r2SCAN+U run on K2CuSi4O10 (space group P21/m) finished: mean Cu spin magnetic moment including the spin polarization it induces = 1 Bohr magnetons
r2SCAN+U run on Cu1 La1 O6 Ru1 Sr1 (space group Pc, monoclinic) finished: mean Cu spin magnetic moment including the spin polarization it induces = 1 Bohr magnetons, mean Ru spin magnetic moment including the spin polarization it induces = 3 Bohr magnetons
r2SCAN+U run on As2 Ba1 O8 V1 (space group P2₁/c, monoclinic) finished: mean V spin magnetic moment including the spin polarization it induces = 1 Bohr magnetons
DFT-r2SCAN run on Li3 Mg2 O6 Ru1 (space group C2/m, monoclinic) finished: mean Ru spin magnetic moment including the spin polarization it induces = 3 Bohr magnetons
r2SCAN+U run on K2NaMoO4 (space group I-4) finished: mean Mo spin magnetic moment including the spin polarization it induces = 1 Bohr magnetons
DFT-r2SCAN run on RbNiRhS3 (space group P21/m) (remark: With all its spins parallel, the crystal lies 48 meV per spin above this order in r2SCAN, which is far less than in the model. So its spins don't follow the model, and none of these values can be relied on) finished: mean Ni spin magnetic moment including the spin polarization it induces = 1.26 Bohr magnetons
r2SCAN+U run on Ba3 Eu1 O9 Ta2 (space group P3̄m1, trigonal) finished: mean Eu spin magnetic moment including the spin polarization it induces = 6.99 Bohr magnetons
DFT-r2SCAN run on C1 Fe2 Pr2 Si2 (space group C2/m, monoclinic) (remark: With all its spins parallel, the crystal lies 77 meV per spin above this order in r2SCAN, which is far less than in the model. So its spins don't follow the model, and none of these values can be relied on) finished: mean Fe spin magnetic moment including the spin polarization it induces = 1.51 Bohr magnetons
r2SCAN+U+rVV10 run on Cl6 Co2 K1 Na1 (space group C2/c, monoclinic) finished: mean Co spin magnetic moment including the spin polarization it induces = 3 Bohr magnetons
r2SCAN+U run on Mn1 O11 P4 (space group P2₁/c, monoclinic) finished: mean Mn spin magnetic moment including the spin polarization it induces = 5 Bohr magnetons
r2SCAN+U+rVV10 run on Bi1 Br6 Cu2 (space group P1̄, triclinic) finished: mean Cu spin magnetic moment including the spin polarization it induces = 0.50 Bohr magnetons
DFT-r2SCAN run on Br8 Co2 Cs3 (space group R3̄m, rhombohedral) finished: mean Co spin magnetic moment including the spin polarization it induces = 3.49 Bohr magnetons
DFT-r2SCAN run on Co4 Sc1 Si2 (space group P4₂/mnm, tetragonal) finished: mean Co spin magnetic moment including the spin polarization it induces = 1.38 Bohr magnetons
r2SCAN+U+rVV10 run on Cl2 Fe1 Hg1 (space group C2/m, monoclinic) finished: mean Fe spin magnetic moment including the spin polarization it induces = 4 Bohr magnetons
DFT-r2SCAN run on Al3 Ir1 Ti1 (space group Pm3̄m, cubic) (remark: With all its spins parallel, the crystal lies 34 meV per spin above this order in r2SCAN, which is far more than in the model. So its spins don't follow the model, and none of these values can be relied on) finished: mean Ti spin magnetic moment including the spin polarization it induces = 1.49 Bohr magnetons
r2SCAN+U run on Cr1 O7 P2 Ra1 (space group P1̄, triclinic) finished: mean Cr spin magnetic moment including the spin polarization it induces = 4 Bohr magnetons
DFT-r2SCAN run on Cs1 F6 Ir1 K1 (space group P312, trigonal) finished: mean Ir spin magnetic moment including the spin polarization it induces = 1 Bohr magnetons
DFT-r2SCAN run on Ba2 Nb1 O6 Ru1 (space group Fm3̄m, cubic) finished: mean Ru spin magnetic moment including the spin polarization it induces = 1 Bohr magnetons
DFT-r2SCAN run on Li4 O8 Re3 (space group R3̄m, rhombohedral) finished: mean Re spin magnetic moment including the spin polarization it induces = 0.86 Bohr magnetons
r2SCAN+U run on Eu1 Lu2 O4 (space group Pnma, orthorhombic) finished: mean Eu spin magnetic moment including the spin polarization it induces = 6.99 Bohr magnetons
r2SCAN+U run on knebelite (MnFeSiO₄) finished: mean Mn spin magnetic moment including the spin polarization it induces = 5 Bohr magnetons, mean Fe spin magnetic moment including the spin polarization it induces = 4 Bohr magnetons
r2SCAN+U run on B2 Eu1 H6 (space group C2/m, monoclinic) finished: mean Eu spin magnetic moment including the spin polarization it induces = 7 Bohr magnetons
r2SCAN+rVV10 run on Fr2TcBr6 (space group Fm-3m) finished: mean Tc spin magnetic moment including the spin polarization it induces = 3 Bohr magnetons
r2SCAN+U+rVV10 run on Co1 F8 Sb2 (space group C2/m, monoclinic) finished: mean Co spin magnetic moment including the spin polarization it induces = 3 Bohr magnetons